{"formula": "amorphous In-Zn-O with In:Zn = 1:2", "case": "O atom (bonded to 3 In; to 2 In and 1 Zn without the defect; 3.83 Å from the defect) at interstitial H (charge -1; as a hydroxyl; nearest metals Zn at 2.4 Å, Zn at 2.4 Å, In at 2.6 Å, In at 2.7 Å and Zn at 2.7 Å)", "xc": "HSE06 on r2SCAN geometries", "remark": "such values missed their lab check; a learned potential made the glass; it may ionize in a larger cell; metals trap two of the electrons, and in HSE06 such forms are almost never as stable as charge +1; includes a lasting rearrangement of the glass", "¹⁷O C_Q [MHz]": -6.24}
{"formula": "amorphous In-Ga-Zn oxide (In:Ga:Zn = 1:1:2)", "case": "O atom (bonded to 2 In, 1 Ga and 1 Zn; 2.97 Å from the defect) at an O vacancy (charge 0; the missing O was bonded to 1 In, 1 Ga and 2 Zn; nearest metals Zn at 1.8 Å, In at 1.9 Å, Zn at 1.9 Å, Ga at 2.5 Å and Zn at 3.4 Å)", "xc": "LAK on r2SCAN geometries", "remark": "such values missed their lab check; a learned potential made the glass", "¹⁷O C_Q [MHz]": 3.33}
{"formula": "La2Si2O7 (amorphous)", "case": "reaction Si-O + HF → Si-F + H-O of one molecule with one Si-O bond, one reaction site chosen for a low transition state: 1.61 Å bond, attacked Si 4-fold coordinated by O, leaving O linked to 1 Si and 2 La, making angles of 121° and 125° with the bond", "xc": "r2SCAN+rVV10", "remark": "a learned potential made the glass; other bonds change too; rough, as the saddle's unstable mode wasn't resolved; the attacked bond doesn't fully break", "zero-point energy (ZPE) contribution to the transition state energy, referenced to the isolated molecule and the empty glass [eV]": 0.03}
{"formula": "alpha-Al2O3", "sg": "R-3c", "case": "C on Al's site next to interstitial H, in its lowest form at each charge", "xc": "DFT-HSE06", "remark": "depends on the cell's size; not checked against measurements", "relaxation volume for q = +2, E_F at the VBM [Å^3]": 7.4, "defect relaxation volume in charge state +2 at E_F = E_CBM [Å^3]": 23.8, "rate of change of the formation energy with equibiaxial tensile strain in (001), charge +2, Fermi level at the top of the valence band [meV/%]": 171, "strain derivative of the defect formation energy for uniaxial stress along [100] (tensile strain positive), charge state +2, E_F at the VBM, minimum over defect orientations [meV/%]": 41, "max. dE_f/dε over orientations (uniaxial stress ∥ [100], tensile ε > 0, q = +2, E_F = E_VBM) [meV/%]": 76}
{"formula": "one boron atom introduced into the amorphous TaN structure", "case": "one cell, ground-state site, nearest neighbors Ta at 2.13, 2.14, 2.20, 2.27, 2.31 and 2.42 Å, without ZPE correction", "xc": "RPBE on rescaled r2SCAN geometries", "remark": "not checked against measurements; the glass itself settled at a site, which makes this unsure; a most stable site has a host atom moved to another place, and a lower one may have been missed; a learned potential made the glass", "solution energy at the most stable site per atom, relative to α-rhombohedral B [eV]": -0.75}
{"formula": "monoclinic HfO2", "case": "(W_{Hf}–H_{i}) defect complex, total magnetic moment 2 μB for q = +1 and 1 μB for q = 0, metastable configuration at q = +1", "xc": "HISS", "configuration coordinate displacement ΔQ for the +1/0 transition [amu^½ Å]": 4.51, "largest shift in atomic position between the relaxed +1 and 0 charge states [Å]": 1.19}
{"formula": "first transition state in the aqueous cleavage of the Si-Cl bond of Si(SiH3)3-Cl (a cluster model of silicon after a halogen's etch) by HF", "case": "3 further explicit waters, etchant at 1 mol/L, associative path; at this point: Si-F forms and H transfer", "xc": "B3LYP-D4/C-PCM", "length of the Si–Cl bond to the leaving group [Å]": 2.197, "absolute value of the imaginary frequency [cm⁻¹]": 112, "length of the forming Si–F bond [Å]": 2.443, "angle θ between the incipient bond and the bond to the leaving group (LG) [deg]": 177}
{"formula": "bulk crystalline GaF3", "sg": "R-3c", "case": "etch reaction GaF3(s) + H2O(g) → GaF2(OH)(g) + HF(g)", "xc": "rev-vdW-DF2//r2SCAN+rVV10", "remark": "only r2SCAN+rVV10 has a lab check's verdict", "overall ΔE per removed atom [eV]": 2.36}